First-principles data

| Compound | Symmetry | System | Functional | Remark | Result |
|---|---|---|---|---|---|
| KRbPdH$_{2}$ | Cmcm, #63 | - | rev-vdW-DF2 | doubtful: it includes the strain energy of another functional's geometry | ΔH$_{mix}$ relative to Rb$_{2}$PdH$_{2}$ (I4/mmm) and K$_{2}$PdH$_{2}$ (I4/mmm) 4.788 meV atom⁻¹ |
| RuTi$_{3}$CN | Amm2, #38 | - | PET-MAD-S 1.6 (machine-learned potential) | without LO-TO splitting | maximum zone-center phonon frequency (no LO-TO splitting) 721 1/cm |
| Ag$_{2}$In$_{3}$ | P-3m1, #164 | - | rev-vdW-DF2 | - | density of states N(E) averaged over approximately E$_{F}$ ± 0.2 eV 0.402 states/eV per atom |
| Fe$_{2}$Ni$_{3}$Cu | P4/mmm, #123 | - | LDA | - | density of states N(E) averaged over approximately E$_{F}$ ± 0.2 eV 0.782 states/eV per atom; DOS spin polarization near E$_{F}$ -32.16 %; maximum spin magnetic moment on a single atom 2.407 μ_B |
| Sn$_{2}$PtSSe$_{5}$ | P3m1, #156 | - | optB88-vdW | without LO-TO splitting | maximum zone-center phonon frequency (no LO-TO splitting) 287 1/cm |
| Sn5SSe3Te | R3m | - | SevenNet-l3i5 (machine-learned potential) | without LO-TO splitting | maximum zone-center phonon frequency (no LO-TO splitting) 188 1/cm |
| Li6YLuSb4 | C2/m | - | GGA-PBEsol | - | bulk elastic modulus 47 GPa |
| InAl4PAs4 | R3m | +3% biaxial strain in the (0001) plane | HSE | - | calculated lowest direct band-gap energy E$_{dir}$ 1.720 eV |
| Cs$_{2}$Cu$_{2}$Cl$_{2}$IBr | Amm2, #38 | +3% uniaxial strain along [001] | DD-RSH-CAM | - | calculated energy band gap 5.2 eV |
| Ti$_{3}$In | P4/mmm, #123 | - | optB88-vdW | - | density of states N(E) averaged over approximately E$_{F}$ ± 0.2 eV 1.760 states/eV per atom; avg. Fermi velocity v$_{F}$ 1.869 10⁵ m/s |
| IrPt$_{3}$Rh$_{4}$ | R-3m, #166 | - | optB88-vdW | - | calculated energy band gap 0.0 eV |
| AgCu$_{2}$Sn | Ama2, #40 | - | MS-B86bl | doubtful: it includes the strain energy of another functional's geometry | enthalpy of formation 0.0 eV atom⁻¹ |